Simulation summary

| compound | space group | theory | remark | energy of mixing from Sr2AlNbO6 and Ca2AlNbO6 in the Fm-3m structure [meV/atom] |
|---|---|---|---|---|
| SrCaAlNbO$_6$ | #216 | r²SCAN | doubtful: the cell and its end members may not have kept one structure | 3.262 |